According to PBE, CdHgS2 (space group Pmm2) (-3% biaxial strain in the (100) plane, other dimensions held) (remark: doubtful: the gap is so narrow that the bands may be inverted) has a conduction-band effective mass of 0.04 m₀. At the LDA level, Tl2IBr (space group No. 123) shows a conduction-band effective mass of 0.28 m₀. According to PBE, HfTiO4 (space group Pmmn) (at 10 GPa) has a conduction-band effective mass of 0.95 m₀. At the revPBE+D3(BJ) level, ZnPb3O4 (space group No. 99) (+1% [100] uniaxial strain, lateral dimensions fixed) shows a conduction-band effective mass of 0.38 m₀. At the PBE level, SnWO5 (space group Pc) shows a conduction-band effective mass of 0.52 m₀. At the PBEsol level, LaLuTa2O8 (space group No. 3) (at the lattice parameters of YLuTa2O8) shows a conduction-band effective mass of 1.71 m₀. According to r2SCAN, ScNbO4 (space group No. 65) (sheared by +6.75% between the [001] and [100] axes) has a conduction-band effective mass of 0.87 m₀. According to PBE, HfZr2SiO8 (space group Amm2) has a conduction-band effective mass of 0.77 m₀.